DFT results

At the PBEsol level, (Ca, Hf)-codoped w-AlN with Ca on 16.7% and Hf on 16.7% of cation sites ((0001) film at 0% biaxial strain, one quasi-random Al32Ca8Hf8N48 cell) (remark: not checked against measurements) shows a κ⊥ (static, perpendicular to c, fixed strain) of 10.27 and a static relative permittivity εr along c at constant strain of 13.26. According to LDA, wurtzite ZnO with Na on 4.17% of the cation sites and Ga on 4.17% of the cation sites (stress-free, one quasi-random Zn44Na2Ga2O48 cell) (remark: not checked against measurements) has a κ⊥ (static, perpendicular to c, fixed strain) of 9.19 and a static relative permittivity εr along c at constant strain of 9.98. At the PBEsol level, (Ca, Si)-codoped w-AlN with Ca on 8.33% and Si on 8.33% of cation sites (stress-free, one quasi-random Al40Ca4Si4N48 cell) shows a κ⊥ (static, perpendicular to c, fixed strain) of 8.93 and a static relative permittivity εr along c at constant strain of 10.65. According to r²SCAN+rVV10, AlN (wurtzite, overall cation-site occupancy: Mg 12.5%, Hf 12.5%, dopants in full columns along c) (stress-free, Al36Mg6Hf6N48 cell) has a κ⊥ (static, perpendicular to c, fixed strain) of 8.46 and a static relative permittivity εr along c at constant strain of 11.76. At the r²SCAN+rVV10 level, wurtzite AlN with Ca on 16.7% of the cation sites and Si on 16.7% of the cation sites ((0001) film at -2% biaxial strain, one quasi-random Al32Ca8Si8N48 cell) (remark: not checked against measurements) shows a κ⊥ (static, perpendicular to c, fixed strain) of 8.76 and a static relative permittivity εr along c at constant strain of 10.95. According to r²SCAN+rVV10, wurtzite Ga0.75Sc0.25N with charge-compensating vacancies on 4.17% of cation sites and 4.17% of N sites (stress-free, one quasi-random Ga34Sc12N46 cell) (remark: not checked against measurements) has a κ⊥ (static, perpendicular to c, fixed strain) of 11.68 and a static relative permittivity εr along c at constant strain of 13.36. According to r²SCAN+rVV10, wurtzite AlN containing 16.7 at.% gallium relative to total cations (stress-free, one quasi-random Al40Ga8N48 cell) has a κ⊥ (static, perpendicular to c, fixed strain) of 8.03 and a static relative permittivity εr along c at constant strain of 9.31. At the LDA level, (In, Y)-codoped w-AlN with In on 12.5% and Y on 12.5% of cation sites (stress-free, one quasi-random Al36In6Y6N48 cell) shows a κ⊥ (static, perpendicular to c, fixed strain) of 9.62 and a static relative permittivity εr along c at constant strain of 11.78. At the r²SCAN+rVV10 level, wurtzite Al0.75Sc0.25N with compensating vacancies on 2.08% of the cation sites and compensating vacancies on 2.08% of the N sites (stress-free, one quasi-random Al35Sc12N47 cell) shows a κ⊥ (static, perpendicular to c, fixed strain) of 9.15 and a static relative permittivity εr along c at constant strain of 13.13. According to LDA, (Be, Zr)-codoped w-GaN with Be on 16.7% and Zr on 16.7% of cation sites (stress-free, one quasi-random Ga32Be8Zr8N48 cell) (remark: not checked against measurements) has a κ⊥ (static, perpendicular to c, fixed strain) of 11.74 and a static relative permittivity εr along c at constant strain of 17.28. According to r²SCAN+rVV10, (Mg, Zr)-codoped w-GaN with Mg on 8.33% and Zr on 8.33% of cation sites ((0001) film at -2% biaxial strain, one quasi-random Ga40Mg4Zr4N48 cell) (remark: not checked against measurements) has a κ⊥ (static, perpendicular to c, fixed strain) of 9.74 and a static relative permittivity εr along c at constant strain of 11.70. According to r2SCAN, wurtzite AlN containing 25 at.% scandium relative to total cations ((0001) film at -3% biaxial strain, one quasi-random Al36Sc12N48 cell) (remark: not checked against measurements) has a κ⊥ (static, perpendicular to c, fixed strain) of 8.79 and a static relative permittivity εr along c at constant strain of 10.62.